Computed values

compound	symmetry	system	measured	theory	remark	result
hexagonal copper(I) phosphide(10-12) surface	-	-	-	r2SCAN+rVV10	-	surface energy 1.24 J/m2
MgB12H9	Cm	(010) surface	-	DFT-r2SCAN	-	surface energy 0.71 J/m2
β-silicon nitride(12-30) surface	-	-	Si3N4 (phase not stated): mean surface energy = 1.8 J/m² (clean powder)	DFT-r2SCAN	-	surface energy 2.44 J/m2
tetragonal aluminium phosphate	P42/mmc	-	AlPO4 (berlinite, P3121): density = 2.62 g/cm³ (calculated from X-ray cell)	DFT-r2SCAN	-	density ρ 1.93 g/cm3; energy above the convex hull of competing phases 318 meV atom⁻¹; cohesive energy (E_coh) 5.60 eV atom⁻¹
monoclinic O6V3Zn	Pc	-	-	r2SCAN+U	-	maximum local moment m_max 1.48 μB; saturation magnetic polarisation Js 0.57 T; energetic preference for ferromagnetism over the lowest-lying alternative ordering 3 meV per magnetic atom
triclinic Pd2S12Sn	P1	-	-	r2SCAN+rVV10	-	modulus of rigidity 13 GPa; E-modulus 34 GPa
trigonal Ca4O3	P-3	-	-	DFT-r2SCAN	the magnetic order is undecided	net magnetic moment μ 0.02 μ_B/atom
defect chalcopyrite ZnGa2Se4	I-4	-	-	the Wannier-Mott model (on r2SCAN's masses and permittivity)	by the Wannier-Mott model	theoretical excitonic binding energy entering the optical bandgap 0.03 eV
CaCu3Ni2W2O12	Pn-3	-	-	DFT-r2SCAN	-	net magnetic moment μ 0.00 μ_B/atom
cubic As3Ba3Rh	F-43m	-	-	DFT-r2SCAN	-	theoretical band gap 0.00 eV
hexagonal AgBaSb	P-62m	-	-	r2SCAN+rVV10	-	density ρ 6.79 g/cm3; energy above the convex hull of competing phases 144 meV atom⁻¹; cohesive energy (E_coh) 3.51 eV atom⁻¹; density of states at the Fermi energy 0.01 per eV per atom
triclinic Fe2O5SiSr	P-1	-	-	r2SCAN+U	-	ΔHf -2.42 eV atom⁻¹
trigonal GaMn3V2	P-3m1	-	-	DFT-r2SCAN	-	ΔHf -0.30 eV atom⁻¹
RuIrSn6	P-1	-	-	DFT-r2SCAN	-	volume 22.6 Å^3/atom
orthorhombic Co4In2Pd2Sc3Sn(010) surface	Immm	-	-	r2SCAN+rVV10	-	surface energy 1.69 J/m2
orthorhombic CrGe4	Cmmm	-	-	DFT-r2SCAN	-	volume 17.3 Å^3/atom